According to GGA-PBEsol, Ni₅Rh₄Ru₂ in P1̄, no. 2 has a density of 11.28 g/cm³, a mean distance to the nearest neighbour of 2.530 Å, a lattice constant a of 4.450 Å, a lattice constant b of 5.750 Å, a lattice constant c of 5.763 Å and a mean distance from the Ru site to its 12 nearest neighbours of 2.572 Å.